Task: estimate the N12 result for ZnY₂GeN₄ [#121].
Answer: electron effective mass 0.25 electron masses

Q: What does PBEsol+DMFT give for Rh5Fe [P4/mmm] (remark: not the ground state)?
A: The largest lasting moment of a d shell in the paramagnet is 2.024 μB and the largest instantaneous moment of a d shell is 2.544 μB.

Task: estimate the DFT-LDA result for BiAuF₆ [#225].
Answer: density of states within about 0.2 eV of the Fermi level 0.441 states/eV per atom

Q: What does DFT-LDA give for Ni9ZnSb2 [P4/mmm]?
A: The density of states within about 0.4 eV of the Fermi level is 0.829 states/eV per atom and the largest spin moment on one atom is 0.011 μB.

Task: estimate the MS2 result for α-quartz germanium dioxide (uniaxial strain ∥ [0001]: -3%).
Answer: calculated smallest direct gap 4.084 eV
In the lab, unstrained GeO2 (hexagonal, quartz type, P3121) shows a band gap of 6.6 eV.

Q: What does optPBE-vdW give for Ca₃Al₃Sn₂VO₁₄ [#150]?
A: The onset of strong absorption (10 per μm) is 2.171 eV, the reflectance at 589 nm is 21.32 %, the refractive index at 589 nm is 2.680, the extinction coefficient at 589 nm is 0.287, the refractive index at 193 nm is 1.786 and the extinction coefficient at 193 nm is 0.631.

Q: What does r²SCAN+D3(BJ) give for face-centered cubic argon (remark: doubtful)?
A: The volume is 37.1 Å³ per atom.

Task: estimate the rVV10 result for C₆H₄Te₄ [#14] (remark: doubtful: the gap is so narrow that the bands may be inverted).
Answer: electron effective mass 0.92 electron masses